First-principles data

PET-OMat-S (machine-learned potential) run on Sr₄Ag in I4/m finished: volume = 45.1 Å³/atom
DFT (PBEsol) run on Na₂CdSiSe₃S in Cm finished: volume = 22.6 Å³/atom
hybrid DFT (HSE06) run on RhPtAg in P2/m finished: volume = 15.3 Å³/atom
DFT (PBEsol) run on Ag4Au4Sn in Imm2 finished: volume = 17.4 Å³/atom
DFT (r2SCAN) run on Ca2LaYGa4SiGe3 in Cm finished: volume = 22.4 Å³/atom
rMS-RPBEl run on ordered PuSe₀.₅S₀.₅ in P4/mmm finished: volume = 23.3 Å³/atom
r2SCAN+D3(BJ) run on Zr₆AlAs₂ in P6̄2m finished: volume = 20.1 Å³/atom
hybrid DFT (HSE06) run on Ba2UNiO6 in Fm-3m finished: volume = 14.5 Å³/atom